Simulation summary

| compound | case | functional | remark | decadic logarithm of the uptake rate ratio r(W(110))/r(SiO2) at 150 °C | decadic logarithm of the uptake rate ratio r(W(110))/r(SiO2) at 250 °C |
|---|---|---|---|---|---|
| bare W(110) vs. a-SiO2 (4.1 OH/nm²) | initial uptake of dichlorobis(cyclopentadienyl)hafnium after the inhibitor (dimethylamino)trimethylsilane (100 Pa; a full layer wherever it stays), precursor at 10 Pa | transition-state theory on r2SCAN+rVV10 (no better than guessing on published processes) | this method missed its lab check on sticking probabilities; first steps on ideal surfaces, not a film's selectivity; one patch of a glass that a learned potential made; the reference surface relaxed to a lower form; the slab has a lower form; this approach missed its lab check on selectivity; uptake on SiO2 may be too high; uptake on W(110) is rough | 25.5 | 20.9 |